Calculated properties

At the SOGGA level, a sheet of UO2F2 (R-3m) (3 layers) (remark: doubtful) shows a me* of 8.20 m_e.
According to rev-vdW-DF2, aluminum monosulfide (C2/m) has a me* of 1.02 m_e.
At the r2SCAN+rVV10 level, Ga3Al2As3Sb2 (Cm) shows a me* of 0.19 m_e.
According to rSCAN, Ba3AsPS8 (P3m1) has a me* of 0.43 m_e.
According to GGA-PBEsol, La2InGaO6 (lanthanum indium gallium oxide) (C2/m) has a me* of 0.43 m_e.
At the DFT-LDA level, AtBr2Cl (Cmc2_1) shows a me* of 0.30 m_e.
At the GGA-PBEsol level, Na6OTe2 (P-3m1) shows a me* of 0.19 m_e.
According to r2SCAN+D3(BJ)-ATM, AgP3O8 (C2/m) (remark: doubtful: it relaxed to a cell whose proportions differ from the given one's by over 8%) has a me* of 0.53 m_e.
At the LAK level, KIrTeSe (C2/m) (remark: doubtful) shows a me* of 0.33 m_e.
At the GGA-PBEsol level, CoRhAs2P2 (Pc) shows a me* of 0.66 m_e.
According to optB88-vdW, W2Mo3S6Se4 (Cm) (remark: doubtful) has a me* of 0.69 m_e.
At the HLE16 level, In2GaAlSe6 (indium gallium aluminum selenide) (C2/c) shows a me* of 0.25 m_e.
At the GGA-PBEsol level, K2MnH6 (potassium manganese hydride) (Fm-3m) shows a me* of 2.77 m_e.
At the GGA-PBEsol level, Zr4Ti3SnO16 (zirconium titanium tin oxide) (Pmm2) (remark: doubtful) shows a me* of 1.01 m_e.
According to GGA-PBEsol, MgZn3Ag2F10 (magnesium zinc silver fluoride) (Cm) has a me* of 0.47 m_e.
At the BEEF-vdW level, CuCdAlS3 (Cm) shows a me* of 0.19 m_e.